We ran TM on orthorhombic titanium molybdenum tungsten silicide (Ti6MoWSi8) (Cmmm) (remark: doubtful: it includes the strain energy of another functional's geometry) and found that its ΔE_mix vs. Pmmm Ti3MoSi4 and Pmmm Ti3WSi4 is -0.397 meV per atom.